First-principles data

compound; space group; system; functional; remark; result
dipotassium rhodizonate (KC₃O₃); -; free holes; r2SCAN+SOC; "The undoped crystal's own electrons and holes change the coefficient by 10 μV/K or more up to 10¹⁸ per cm³ at 900 K, and the second set's often at heavier doping and lower temperature too. Those values hang on the gap, and on giving electrons and holes the same relaxation time. r2SCAN usually makes a gap too narrow. HSE06 gives these bands a gap of 1.79 eV; The holes are so heavy that they may hop rather than move in bands, which the calculation assumes"; "S (900 K, doping 1e+18 cm⁻³) 609 uV/K; S (900 K, doping 1e+19 cm⁻³) 589 uV/K; S (900 K, doping 1e+20 cm⁻³) 393 uV/K; S (900 K, doping 1e+21 cm⁻³) 191 uV/K"
tetragonal Al₄C₂SeS; I4̄; negative charge carriers (e⁻); HSE06+SOC; -; "S (900 K, doping 1e+18 cm⁻³) -516 uV/K; S (900 K, doping 1e+19 cm⁻³) -322 uV/K; S (900 K, doping 1e+20 cm⁻³) -157 uV/K"
trigonal Be₂MgP₂; P3̄m1; free holes; HSE06+SOC; -; "S (900 K, doping 1e+18 cm⁻³) 649 uV/K; S (900 K, doping 1e+19 cm⁻³) 452 uV/K; S (900 K, doping 1e+20 cm⁻³) 260 uV/K; S (900 K, doping 1e+21 cm⁻³) 107 uV/K"
cubic ZrMg₆O₈; Fm3̄m; free holes; HSE06+SOC; -; "S (900 K, doping 1e+18 cm⁻³) 875 uV/K; S (900 K, doping 1e+19 cm⁻³) 676 uV/K; S (900 K, doping 1e+20 cm⁻³) 478 uV/K; S (900 K, doping 1e+21 cm⁻³) 278 uV/K"
Hg2CdTe2Se; Cmc21; electrons; HSE06+SOC; -; "S (900 K, doping 1e+18 cm⁻³) -152 uV/K; S (900 K, doping 1e+19 cm⁻³) -108 uV/K"
monoclinic TiO₅S; C2/c; negative charge carriers (e⁻); HSE06+SOC; -; "S (900 K, doping 1e+18 cm⁻³) -805 uV/K; S (900 K, doping 1e+19 cm⁻³) -607 uV/K; S (900 K, doping 1e+20 cm⁻³) -409 uV/K; S (900 K, doping 1e+21 cm⁻³) -214 uV/K"
cubic MgBa₂SeO₆; Fm3̄m; free holes; HSE06+SOC; -; "S (900 K, doping 1e+18 cm⁻³) 858 uV/K; S (900 K, doping 1e+19 cm⁻³) 659 uV/K; S (900 K, doping 1e+20 cm⁻³) 461 uV/K; S (900 K, doping 1e+21 cm⁻³) 264 uV/K"
trigonal Ca₃Te₂S; P3̄m1; free holes; HSE06+SOC; -; "S (900 K, doping 1e+18 cm⁻³) 547 uV/K; S (900 K, doping 1e+19 cm⁻³) 351 uV/K; S (900 K, doping 1e+20 cm⁻³) 172 uV/K; S (900 K, doping 1e+21 cm⁻³) 68 uV/K"
Ni2In-type SrF₂; P6₃/mmc; negative charge carriers (e⁻); HSE06+SOC; -; "S (900 K, doping 1e+18 cm⁻³) -552 uV/K; S (900 K, doping 1e+19 cm⁻³) -355 uV/K; S (900 K, doping 1e+20 cm⁻³) -171 uV/K"
orthorhombic Ag₂Si₂O₅; Pbcn; negative charge carriers (e⁻); r2SCAN+SOC; -; "S (900 K, doping 1e+18 cm⁻³) -578 uV/K; S (900 K, doping 1e+19 cm⁻³) -381 uV/K; S (900 K, doping 1e+20 cm⁻³) -193 uV/K; S (900 K, doping 1e+21 cm⁻³) -62 uV/K"
monoclinic LaSbF₈; P2₁/m; negative charge carriers (e⁻); HSE06+SOC; -; "S (900 K, doping 1e+18 cm⁻³) -632 uV/K; S (900 K, doping 1e+19 cm⁻³) -435 uV/K; S (900 K, doping 1e+20 cm⁻³) -242 uV/K; S (900 K, doping 1e+21 cm⁻³) -77 uV/K"
orthorhombic ordered Mg₀.₅Zn₀.₅S; Pmn2₁; negative charge carriers (e⁻); r2SCAN+SOC; -; "S (900 K, doping 1e+18 cm⁻³) -461 uV/K; S (900 K, doping 1e+19 cm⁻³) -268 uV/K; S (900 K, doping 1e+20 cm⁻³) -108 uV/K"
monazite-type LaAsO₄; P2₁/c; free holes; HSE06+SOC; -; "S (900 K, doping 1e+18 cm⁻³) 836 uV/K; S (900 K, doping 1e+19 cm⁻³) 638 uV/K; S (900 K, doping 1e+20 cm⁻³) 440 uV/K; S (900 K, doping 1e+21 cm⁻³) 248 uV/K"
tetragonal TiSb₂; I4/mcm; free holes; HSE06+SOC; -; "S (900 K, doping 1e+18 cm⁻³) -29 uV/K; S (900 K, doping 1e+19 cm⁻³) -29 uV/K; S (900 K, doping 1e+20 cm⁻³) -24 uV/K; S (900 K, doping 1e+21 cm⁻³) 36 uV/K"
monoclinic LiH₃As₂O₇; C2/m; free holes; r2SCAN+SOC; The holes are so heavy that they may hop rather than move in bands, which the calculation assumes; "S (900 K, doping 1e+18 cm⁻³) 906 uV/K; S (900 K, doping 1e+19 cm⁻³) 708 uV/K; S (900 K, doping 1e+20 cm⁻³) 510 uV/K; S (900 K, doping 1e+21 cm⁻³) 312 uV/K"
orthorhombic ordered MgSe₀.₇₅S₀.₂₅; Pmn2₁; free holes; r2SCAN+SOC; -; "S (900 K, doping 1e+18 cm⁻³) 748 uV/K; S (900 K, doping 1e+19 cm⁻³) 550 uV/K; S (900 K, doping 1e+20 cm⁻³) 353 uV/K; S (900 K, doping 1e+21 cm⁻³) 170 uV/K"
BaHfOS2; P4/mmm; electrons; HSE06+SOC; -; "S (900 K, doping 1e+18 cm⁻³) -537 uV/K; S (900 K, doping 1e+19 cm⁻³) -340 uV/K; S (900 K, doping 1e+20 cm⁻³) -160 uV/K"
trigonal Hf₂N₂S; P3̄m1; free holes; r2SCAN+SOC; -; "S (900 K, doping 1e+18 cm⁻³) 556 uV/K; S (900 K, doping 1e+19 cm⁻³) 362 uV/K; S (900 K, doping 1e+20 cm⁻³) 183 uV/K; S (900 K, doping 1e+21 cm⁻³) 76 uV/K"
BiCuSnS4; Imma; electrons; r2SCAN+SOC; The undoped crystal's own electrons and holes change the coefficient by 10 μV/K or more up to 10¹⁹ per cm³ at 300 K, up to 10²⁰ at 600 K and up to 10²⁰ at 900 K, and the second set's often at heavier doping and lower temperature too. Those values hang on the overlap, and on giving electrons and holes the same relaxation time. r2SCAN can close a real gap. HSE06 gives these bands a gap of 0.29 eV; "S (900 K, doping 1e+18 cm⁻³) -56 uV/K; S (900 K, doping 1e+19 cm⁻³) -59 uV/K; S (900 K, doping 1e+20 cm⁻³) -86 uV/K; S (900 K, doping 1e+21 cm⁻³) -61 uV/K"
Ca6ZrS8; Fm-3m; electrons; HSE06+SOC; -; "S (900 K, doping 1e+18 cm⁻³) -708 uV/K; S (900 K, doping 1e+19 cm⁻³) -509 uV/K; S (900 K, doping 1e+20 cm⁻³) -313 uV/K; S (900 K, doping 1e+21 cm⁻³) -132 uV/K"
trigonal Ti₂ZrBa₃O₉; P3̄m1; free holes; r2SCAN+SOC; -; "S (900 K, doping 1e+18 cm⁻³) 850 uV/K; S (900 K, doping 1e+19 cm⁻³) 652 uV/K; S (900 K, doping 1e+20 cm⁻³) 454 uV/K; S (900 K, doping 1e+21 cm⁻³) 256 uV/K"
rock-salt MgSe; Fm-3m; electrons; HSE06+SOC; -; "S (900 K, doping 1e+18 cm⁻³) -575 uV/K; S (900 K, doping 1e+19 cm⁻³) -378 uV/K; S (900 K, doping 1e+20 cm⁻³) -191 uV/K"
orthorhombic Be₂CdSe₃; Fdd2; free holes; HSE06+SOC; -; "S (900 K, doping 1e+18 cm⁻³) 658 uV/K; S (900 K, doping 1e+19 cm⁻³) 460 uV/K; S (900 K, doping 1e+20 cm⁻³) 269 uV/K; S (900 K, doping 1e+21 cm⁻³) 107 uV/K"
monoclinic Bi₂BaF₈; C2/m; free holes; HSE06+SOC; -; "S (900 K, doping 1e+18 cm⁻³) 735 uV/K; S (900 K, doping 1e+19 cm⁻³) 536 uV/K; S (900 K, doping 1e+20 cm⁻³) 338 uV/K; S (900 K, doping 1e+21 cm⁻³) 145 uV/K"
orthorhombic YLaO₃; -; negative charge carriers (e⁻); r2SCAN+SOC; -; "S (900 K, doping 1e+18 cm⁻³) -829 uV/K; S (900 K, doping 1e+19 cm⁻³) -631 uV/K; S (900 K, doping 1e+20 cm⁻³) -433 uV/K; S (900 K, doping 1e+21 cm⁻³) -239 uV/K"
rhombohedral SrGa₂O₇B₂; R32; negative charge carriers (e⁻); r2SCAN+SOC; -; "S (900 K, doping 1e+18 cm⁻³) -560 uV/K; S (900 K, doping 1e+19 cm⁻³) -364 uV/K; S (900 K, doping 1e+20 cm⁻³) -177 uV/K"
rhombohedral Nb₇TaLi₈O₂₄; R3; free holes; HSE06+SOC; -; "S (900 K, doping 1e+18 cm⁻³) 897 uV/K; S (900 K, doping 1e+19 cm⁻³) 699 uV/K; S (900 K, doping 1e+20 cm⁻³) 501 uV/K; S (900 K, doping 1e+21 cm⁻³) 307 uV/K"
orthorhombic NiW₂B₂; Immm; negative charge carriers (e⁻); HSE06+SOC; -; "S (900 K, doping 1e+18 cm⁻³) 9 uV/K; S (900 K, doping 1e+19 cm⁻³) 9 uV/K; S (900 K, doping 1e+20 cm⁻³) 1 uV/K; S (900 K, doping 1e+21 cm⁻³) -53 uV/K"
spinel Ga₂ZnO₄; Fd3̄m; free holes; HSE06+SOC; -; "S (900 K, doping 1e+18 cm⁻³) 894 uV/K; S (900 K, doping 1e+19 cm⁻³) 696 uV/K; S (900 K, doping 1e+20 cm⁻³) 498 uV/K; S (900 K, doping 1e+21 cm⁻³) 301 uV/K"
orthorhombic SnBaS₃; Pnma; negative charge carriers (e⁻); r2SCAN+SOC; The undoped crystal's own electrons and holes change the coefficient by 10 μV/K or more up to 10¹⁸ per cm³ at 900 K, and the second set's often at heavier doping and lower temperature too. Those values hang on the gap, and on giving electrons and holes the same relaxation time. r2SCAN usually makes a gap too narrow. HSE06 gives these bands a gap of 1.68 eV; "S (900 K, doping 1e+18 cm⁻³) -623 uV/K; S (900 K, doping 1e+19 cm⁻³) -465 uV/K; S (900 K, doping 1e+20 cm⁻³) -268 uV/K; S (900 K, doping 1e+21 cm⁻³) -87 uV/K"
orthorhombic NbBiO₄; Cmc2₁; free holes; r2SCAN+SOC; -; "S (900 K, doping 1e+18 cm⁻³) 827 uV/K; S (900 K, doping 1e+19 cm⁻³) 628 uV/K; S (900 K, doping 1e+20 cm⁻³) 430 uV/K; S (900 K, doping 1e+21 cm⁻³) 236 uV/K"
half-Heusler BiRhHf; -; free holes; r2SCAN+SOC; The undoped crystal's own electrons and holes change the coefficient by 10 μV/K or more up to 10¹⁸ per cm³ at 600 K and up to 10¹⁹ at 900 K, and the second set's often at heavier doping and lower temperature too. Those values hang on the gap, and on giving electrons and holes the same relaxation time. HSE06 gives these bands a gap of 0.76 eV; "S (900 K, doping 1e+18 cm⁻³) 49 uV/K; S (900 K, doping 1e+19 cm⁻³) 413 uV/K; S (900 K, doping 1e+20 cm⁻³) 284 uV/K; S (900 K, doping 1e+21 cm⁻³) 125 uV/K"